Simulation summary

| Crystal | Symmetry | System | Method | Remark | Surface energy σ [J/m^2] |
|---|---|---|---|---|---|
| BaAg2SnS2Se2 | C2 | (100) surface, 4.1 Å film | r2SCAN+SOC | doubtful: it includes the strain energy of another functional's geometry | 0.33 |
| Ba3Mg2 | P4/mmm | (110) surface, 12.1 Å film | DFT (r2SCAN) | - | 0.39 |
| AlRh2Ti | I4/mmm | (1 0 0)-oriented surface, 4.1 Å film | hybrid DFT (HSE06) | doubtful: it includes the strain energy of another functional's geometry | 2.32 |
| Pd2Co | Immm | (0 0 1)-oriented surface, 4.0 Å film | DFT-PBEsol | - | 2.12 |